DFT results

Q: What does PET-MAD-S 1.6 (machine-learned potential) give for PtAl$_{4}$Ge (P4/mmm)?
A: The shear modulus (Hill average) is 50.02 GPa, the Young's modulus (Hill average) is 128.1 GPa, the elastic constant C11 is 173.8 GPa, the elastic constant C12 is 63.11 GPa, the elastic constant C13 is 67.13 GPa and the elastic constant C33 is 138.6 GPa.

Task: estimate the DFT-PBEsol result for PbNbF$_{6}$ (Fm-3m).
Answer: shear modulus (Hill average) 13.42 GPa, Young's modulus (Hill average) 37.06 GPa, elastic constant C11 124.0 GPa, elastic constant C12 15.78 GPa, elastic constant C44 2.34 GPa and Poisson's ratio (Hill average) 0.381

Task: estimate the DFT-PBEsol result for CsK$_{2}$OCl (P4/mbm).
Answer: shear modulus (Hill average) 11.22 GPa, Young's modulus (Hill average) 28.24 GPa, elastic constant C11 35.20 GPa, elastic constant C12 12.35 GPa, elastic constant C13 8.84 GPa and elastic constant C33 45.43 GPa

Q: What does PET-OMat-S (machine-learned potential) give for Ag3AuSn (Cm)?
A: The shear modulus (Hill average) is 16.40 GPa, the Young's modulus (Hill average) is 46.12 GPa, the energy of mixing from Ag4Sn and Au4Sn in the I4/m structure is -25.65 meV/atom, the Poisson's ratio (Hill average) is 0.406, the longitudinal speed of sound in a polycrystal is 3.059 km/s and the transverse speed of sound in a polycrystal is 1.215 km/s.

Q: What does SevenNet-l3i5+D3(BJ) (machine-learned potential) give for Hg2Ge2P3As (C2)?
A: The shear modulus (Hill average) is 20.56 GPa, the Young's modulus (Hill average) is 56.34 GPa, the Poisson's ratio (Hill average) is 0.370, the longitudinal speed of sound in a polycrystal is 3.952 km/s, the transverse speed of sound in a polycrystal is 1.793 km/s and the elastic Debye temperature is 211.1 K.

Task: estimate the MACE-MPA-0 (machine-learned potential) result for MgY$_{2}$CrB (P4/mmm).
Answer: shear modulus (Hill average) 30.02 GPa, Young's modulus (Hill average) 76.77 GPa, elastic constant C11 119.8 GPa, elastic constant C12 27.01 GPa, elastic constant C13 29.83 GPa and elastic constant C33 107.3 GPa

Task: estimate the MACE-MPA-0 (machine-learned potential) result for LaCe$_{3}$Pt$_{16}$In$_{4}$ (P-43m).
Answer: shear modulus (Hill average) 54.93 GPa, Young's modulus (Hill average) 147.4 GPa, highest zone-centre vibration of the computed cell 216.1 cm⁻¹, energy of mixing from CePt4In and LaPt4In in the F-43m structure 1.024 meV/atom, Poisson's ratio (Hill average) 0.342 and longitudinal speed of sound in a polycrystal 3.892 km/s

Task: estimate the DFT-PBEsol result for RbNaMgCdBi$_{2}$ (Pmm2).
Answer: shear modulus (Hill average) 8.97 GPa, Young's modulus (Hill average) 22.97 GPa, energy of mixing from RbNaMg2Bi2 and RbNaCd2Bi2 in the P4mm structure -8.559 meV/atom, Poisson's ratio (Hill average) 0.281, longitudinal speed of sound in a polycrystal 2.298 km/s and transverse speed of sound in a polycrystal 1.269 km/s

Task: estimate the PET-MAD-S 1.6 (machine-learned potential) result for Mg$_{7}$ScRh$_{2}$Ag$_{6}$ (I4mm).
Answer: shear modulus (Hill average) 37.80 GPa, Young's modulus (Hill average) 97.59 GPa, highest zone-centre vibration of the computed cell 311.0 cm⁻¹, energy of mixing from Sc4RhAg3 and Mg4RhAg3 in the P4/mmm structure -33.15 meV/atom, Poisson's ratio (Hill average) 0.291 and longitudinal speed of sound in a polycrystal 4.468 km/s

Q: What does DFT (r2SCAN) give for AgHg$_{2}$GaSe$_{3}$S (Cm)?
A: The shear modulus (Hill average) is 15.77 GPa, the Young's modulus (Hill average) is 43.03 GPa, the energy of mixing from AgHg2GaSe4 and AgHg2GaS4 in the I-42m structure is 2.092 meV/atom, the Poisson's ratio (Hill average) is 0.364, the longitudinal speed of sound in a polycrystal is 3.322 km/s and the transverse speed of sound in a polycrystal is 1.535 km/s.

Q: What does SevenNet-l3i5 (machine-learned potential) give for ZrIrAl$_{2}$ (Cmcm)?
A: The shear modulus (Hill average) is 21.49 GPa, the Young's modulus (Hill average) is 61.34 GPa, the highest zone-centre vibration of the computed cell is 344.4 cm⁻¹, the Poisson's ratio (Hill average) is 0.427, the longitudinal speed of sound in a polycrystal is 4.533 km/s and the transverse speed of sound in a polycrystal is 1.620 km/s.

Q: What does MACE-MPA-0 (machine-learned potential) give for LaRuIrGa$_{2}$ (I-4m2)?
A: The shear modulus (Hill average) is 38.61 GPa, the Young's modulus (Hill average) is 102.0 GPa, the elastic constant C11 is 148.3 GPa, the elastic constant C12 is 78.39 GPa, the elastic constant C13 is 67.63 GPa and the elastic constant C33 is 131.4 GPa.